{"formula": "ilmenite-type CuVO3", "sg": "#148", "case": "Ga_Cu, on 1 of 8 sublattice sites", "xc": "GGA-PBEsol", "net spin moment of the cell [μB]": 2, "largest spin moment on one atom [μB]": 0.381}
{"formula": "NaFe2Sb2", "sg": "I4/mmm", "case": "(100) surface, 5.2 Å film", "xc": "GGA-PBEsol", "calculated band gap [eV]": 0.00}
{"formula": "TiMo3 (100)", "sg": "#65", "case": "9.4 Å slab", "xc": "LDA", "density of states within about 0.2 eV of the Fermi level [states/eV per atom]": 1.060}
{"formula": "ordered Zr0.5Ti1.5Ru", "sg": "#123", "case": "W_Ti (13-fold site), on 1 of 12 sublattice sites", "xc": "GGA-PBEsol", "substitution energy [eV]": 0.94}
{"formula": "In3Ga4Ge2", "sg": "#189", "xc": "GGA-PBEsol", "lowest optical phonon at the zone centre (negative if imaginary) [cm⁻¹]": 32.29}
{"formula": "LiZrRhPb", "sg": "F-43m", "case": "(110) surface, 11.5 Å film", "xc": "r2SCAN+SOC", "surface energy [J/m²]": 1.43}
{"formula": "Ti4Ag2Al9Fe", "sg": "Cm", "case": "far pair", "xc": "GGA-PBEsol", "density of states within about 0.4 eV of the Fermi level [states/eV per atom]": 0.543, "spin polarisation near the Fermi level [%]": -10.63, "net spin moment of the cell [μB]": 3.572, "largest spin moment on one atom [μB]": 2.035}
{"formula": "HfSnSi2O8", "sg": "Cmmm", "case": "neutral O vacancy (next to 2 Si), 24-atom cell", "xc": "B1WC", "calculated widest gap near the Fermi level [eV]": 1.545, "calculated gap between filled and empty levels [eV]": 1.362}